Simulation summary

According to HLE17, Al₄GaFe₇ in P3̄m1 has a calculated band gap of 0.00 eV.

According to hybrid DFT (HSE06), PtLa₂Sb₂ in P6₃/mmc has a calculated band gap of 0.00 eV.

At the LDA (VWN) level, Fe₂Mn in Fmmm (-0.8% biaxial strain in the (001) plane) shows a calculated band gap of 0.00 eV.

At the hybrid DFT (HSE06) level, LiNaRb₄B₂P₄ in Cm shows a calculated band gap of 2.43 eV.